First-principles data

monoclinic silver(I) carbonate, at 10 GPa
functional: PBEsol
lowest optical phonon frequency at Γ (imaginary shown as negative): 23.03 1/cm

Sn₄Se₅ (I4/m)
functional: PBEsol
lowest optical phonon frequency at Γ (imaginary shown as negative): 37.21 1/cm

arsenic sulfoiodide (P2₁/m)
functional: r²SCAN+D3(BJ)
lowest optical phonon frequency at Γ (imaginary shown as negative): -45.78 1/cm

Mn₅Ge (Cmmm)
functional: PET-OMat-S (machine-learned potential)
lowest optical phonon frequency at Γ (imaginary shown as negative): 164.8 1/cm

B₂AsN (P4̄m2), +0.5% biaxial strain in the (001) plane
functional: GFN1-xTB (tight binding)
lowest optical phonon frequency at Γ (imaginary shown as negative): 306.7 1/cm

magnesia (P6₃mc), on the lattice of ZnO
functional: PBEsol
lowest optical phonon frequency at Γ (imaginary shown as negative): 46.51 1/cm

AgMn2InTe4 (I-42m), +1.5% biaxial strain in the (001) plane, other dimensions held
functional: r2SCAN
lowest optical phonon frequency at Γ (imaginary shown as negative): 40.62 1/cm

TaNi (P4/nmm), +1.5% biaxial strain in the (001) plane
functional: r2SCAN
lowest optical phonon frequency at Γ (imaginary shown as negative): 139.6 1/cm

K₃RbBeAs₂ (R3m)
functional: r2SCAN
lowest optical phonon frequency at Γ (imaginary shown as negative): 40.29 1/cm
mean high-frequency relative permittivity: 4.220
n_avg (long-wavelength limit, mean over directions): 2.054

BaCuSn (P6̄m2)
functional: PBEsol
lowest optical phonon frequency at Γ (imaginary shown as negative): 76.30 1/cm

BaPtTe (P63/mmc)
functional: PET-OMAD-S (machine-learned potential)
lowest optical phonon frequency at Γ (imaginary shown as negative): 46.40 1/cm

NiCuAl (Amm2)
functional: SevenNet-l3i5 (machine-learned potential)
lowest optical phonon frequency at Γ (imaginary shown as negative): 70.68 1/cm